Simulation summary

Task: estimate the DFT (PBEsol) result for a (010) slab of Bi3Ca2 (C2/m, #12) (slab thickness = 9.0 Å).
Answer: surface energy 0.74 J/m²